DFT results

monoclinic Ag₂SnPbBr₆ in Cm; r²SCAN (remark: doubtful); electron effective mass 0.67 m_e
NbMo3 in Fm-3m; PBEsol; Debye temperature ΘD from the average sound velocity 442.5 K
monoclinic PbSn₄Te₅ in C2/m; HSE06; calculated band-gap energy 0.4 eV
orthorhombic LuNbGe₄ in Amm2, in the LuHfGe₄ lattice; r²SCAN; average nearest-neighbor distance ⟨dNN⟩ 2.689 Å; mean distance between the niobium site and the 10 closest atoms 2.862 Å